formula & case & theory & remark & E_sol (from rock-salt SrO, releasing m-ZrO2) [eV per Sr] \\
\hline
m-ZrO2 (-111) slab in vacuum (P21/c, 6 cation layers) & 2 H2O per face per 44 Å² cell, with 1 Sr substituting Zr and 1 O vacancy in the same cell, dopants in the first cation layer & r2SCAN on r2SCAN+rVV10 geometries & not checked against measurements; includes a lasting rearrangement of the host & -0.597 \\